Calculated properties

the second transition state in the aqueous cleavage of the Zr-N bond of ZrF3-NHZr(OH)3 (a cluster model of the oxidised surface of a nitride of Zr) by HF2⁻, 3 further explicit waters, etchant at 1 mol/L, a path on which the metal first binds the new group; at this point: Zr-F forms / B3LYP-D4/C-PCM / Zr-N distance (bond to the leaving group) 2.240 Å / magnitude of the imaginary frequency 119 cm-1 / Zr-F distance (forming bond) 3.034 Å / angle between the forming bond and the bond to the leaving group 63 degrees